Crystal & Space group & Method & Result \\
\hline
Mg$_2$Ca$_2$Sr & P4/mbm, No. 127 & DFT-r2SCAN & intensity reflection coefficient at 450 nm 54 %; intensity reflection coefficient at 550 nm 66 %; intensity reflection coefficient at 633 nm 62 %; intensity reflection coefficient at 650 nm 63 % \\
Na2GeS3 & P21/c & DFT-r2SCAN & mean net atomic charge of Na from Bader analysis 0.87 e; mean net atomic charge of Ge from Bader analysis 1.42 e; mean net atomic charge of S from Bader analysis -1.05 e \\
In$_2$AuCa$_3$ & P4/mmm, No. 123 & DFT-r2SCAN & density of states at the Fermi energy 0.55 per eV per atom \\
FeCo6 & I4/mmm & DFT-r2SCAN & σ$_{abs}$/V for a small spherical nanoparticle in water at λ = 400–700 nm 16 μm²/μm³; σ$_{abs}$/V for a small spherical nanoparticle in water at λ = 700–1350 nm 4.8 μm²/μm³ \\
Sr3In8 & Immm & DFT-r2SCAN & average atomic basin volume of strontium from Bader analysis 22.6 Å3; average atomic basin volume of indium from Bader analysis 33.8 Å3 \\
Mn$_2$Nb$_9$Ge$_8$ & Pnma, No. 62 & DFT-r2SCAN & mean net atomic charge of Nb from Bader analysis 0.82 e; mean net atomic charge of Mn from Bader analysis 0.48 e; mean net atomic charge of Ge from Bader analysis -1.04 e \\
B11 ZrAg & P4/nmm & DFT-r2SCAN & mean net atomic charge of Ag from Bader analysis -0.55 e \\
IrY$_3$C$_4$ & Immm, No. 71 & DFT-r2SCAN & mean net atomic charge of Y from Bader analysis 1.74 e; mean net atomic charge of Ir from Bader analysis -0.40 e; mean net atomic charge of C from Bader analysis -1.21 e \\
Nb$_2$ZrTe$_6$ & C2/m, No. 12 & r2SCAN+rVV10 & shear modulus μ 24.2 GPa; tensile modulus 57.9 GPa; lateral contraction ratio ν 0.20; volumetric mass density 6.85 g/cm3; bulk modulus −V(∂P/∂V) 30.0 GPa; universal elastic anisotropy index 1.4 \\
K2Mo2O7 & P-1 & DFT-r2SCAN & minimum molybdenum–oxygen bond distance d$_{min}$ 1.73 angstrom; minimum potassium–oxygen bond distance d$_{min}$ 2.62 angstrom \\
Au$_5$Ag$_6$ & C2/m, No. 12 & DFT-r2SCAN & average interband ε₂ between 800 and 2500 nm 25 \\
C3H9AlCl2OSi & P21/c & r2SCAN+rVV10 & conduction-band effective mass along b 0.55 mₑ; effective mass m$_n$* for electrons 23° away from [10−1] 0.56 mₑ; effective mass m$_n$* for electrons 18° away from [101] 0.59 mₑ \\
GaIr$_2$Sc$_3$ & P4/mmm, No. 123 & DFT-r2SCAN & maximum ρλ over the transport axes 21.7 ×10⁻¹⁶ Ω m² \\
AlNi$_7$Sb$_2$As$_2$ & I4/mmm, No. 139 & DFT-r2SCAN & PDOS(E$_F$) of nickel 3d orbitals per eV per atom of Ni 0.29; PDOS(E$_F$) of aluminum 3p orbitals per eV per atom of Al 0.099; PDOS(E$_F$) of antimony 5s orbitals per eV per atom of Sb 0.069; PDOS(E$_F$) of antimony 5p orbitals per eV per atom of Sb 0.34; PDOS(E$_F$) of arsenic 4s orbitals per eV per atom of As 0.012; PDOS(E$_F$) of arsenic 4p orbitals per eV per atom of As 0.28 \\
FeMoWB$_2$ & Imm2, No. 44 & DFT-r2SCAN & mean atomic volume 10.3 Å^3/atom \\
Co5Ni2Rh2 & P-1 & DFT-r2SCAN & Co–Co nearest-neighbor distance 2.42 angstrom; minimum cobalt–nickel bond distance d$_{min}$ 2.43 angstrom; minimum cobalt–rhodium bond distance d$_{min}$ 2.52 angstrom \\
Ir$_3$Ru$_2$Fe & P2$_1$/m, No. 11 & DFT-r2SCAN & iron 3d occupation number per atom 6.5; DOS-weighted average of E − E$_F$ over occupied Fe 3d states -3.38 eV; ruthenium 4d occupation number per atom 7.2; DOS-weighted average of E − E$_F$ over occupied Ru 4d states -3.26 eV; iridium 5d occupation number per atom 7.9; DOS-weighted average of E − E$_F$ over occupied Ir 5d states -3.78 eV \\
RhMn$_4$S$_8$ & C2/m, No. 12 & DFT-r2SCAN & density of states at the Fermi energy 0.10 per eV per atom \\
Ba4PuNb3O12 & Im-3m & r2SCAN+U & largest sphere-integrated spin magnetic moment 4.12 Bohr magnetons \\
Au$_4$Sr$_3$ & R-3, No. 148 & DFT-r2SCAN & intensity reflection coefficient at 450 nm 46 %; intensity reflection coefficient at 550 nm 45 %; intensity reflection coefficient at 633 nm 46 %; intensity reflection coefficient at 650 nm 46 % \\
C$_9$H$_4$MnN$_2$O$_4$ & P2$_1$/c, No. 14 & r2SCAN+rVV10 & mean atomic volume 9.9 Å^3/atom \\
Sn$_3$SrS$_4$ & Pm, No. 6 & r2SCAN+rVV10 & E$_{form}$ -0.98 eV per atom \\
GaLa$_3$OS$_5$ & Pnma, No. 62 & DFT-r2SCAN & Ga-site V$_{zz}$ -7.76 ×10²¹ V/m²; EFG asymmetry (Ga) 0.49; abs(C$_Q$) for Ga 32.1 MHz; max. NQR freq. (Ga) 16.7 MHz; O-site V$_{zz}$ 0.94 ×10²¹ V/m²; EFG asymmetry (O) 0.08 \\
AuRb$_2$SbS$_4$ & Pbcm, No. 57 & r2SCAN+rVV10 & m$_h$* (∥ c) 0.31 mₑ; hole effective mass along b 9.3 mₑ; m*$_h$,a 16 mₑ \\